Simulation summary

[r2SCAN] rhombohedral In7N2P2Sb3 (R3m): volume per atom = 26.3 Å³ per atom
[PBEsol] tetragonal Al3Co3Ta2 (P4mm): volume per atom = 13.5 Å³ per atom